DFT results

## Sc7Sn3C2 [Cmmm], 119Sn Mössbauer spectrum
r²SCAN results
mean isomer shift against CaSnO3 or SnO2: 1.72 mm/s

## Ni15AlSn4 [P4/mmm, No. 123], Mössbauer hyperfine parameters of 119Sn
r²SCAN results
mean isomer shift against CaSnO3 or SnO2: 1.41 mm/s

## Sr2Cu4InSn3 [P-4m2], 119Sn Mössbauer spectrum
r²SCAN results
mean isomer shift against CaSnO3 or SnO2: 1.87 mm/s

## Gd2CoSn4 [Amm2], 119Sn Mössbauer spectrum
r²SCAN results
mean isomer shift against CaSnO3 or SnO2: 1.98 mm/s

## SrMg2Sn2 [P4/nmm], 119Sn Mössbauer spectrum
r²SCAN results
mean isomer shift against CaSnO3 or SnO2: 1.93 mm/s

## Ba5Al2Sn5 [C2/m], 119Sn Mössbauer spectrum
r²SCAN results
mean isomer shift against CaSnO3 or SnO2: 2.13 mm/s

## ZnSn2As3 [Cc, No. 9], Mössbauer hyperfine parameters of 119Sn
r²SCAN+rVV10 results
mean isomer shift against CaSnO3 or SnO2: 2.20 mm/s

## RhPd3Sn2 [Pmc2_1, No. 26], Mössbauer hyperfine parameters of 119Sn
r²SCAN results
mean isomer shift against CaSnO3 or SnO2: 1.52 mm/s